{"formula": "a-InGaZnO₄ cooled at a rate of 3 × 10¹² K/s", "case": "Ga atom (bonded to 4 O; 2.54 Å from the defect) at interstitial H (charge -1; as a hydroxyl; nearest metals Zn at 2.4 Å, Ga at 2.5 Å, In at 2.6 Å, In at 2.7 Å and Zn at 3.0 Å)", "xc": "LAK on r2SCAN geometries", "remark": "such values missed their lab check; a learned potential made the glass; it may ionize in a larger cell; metals trap two of the electrons, and in HSE06 such forms are almost never as stable as charge +1; includes a lasting rearrangement of the glass", "⁷¹Ga quadrupole coupling constant (C_Q) [MHz]": 20.2}